Computed values

r2SCAN+rVV10 predicts that Sr4Ni (Cmce) has a K0 of 16 GPa.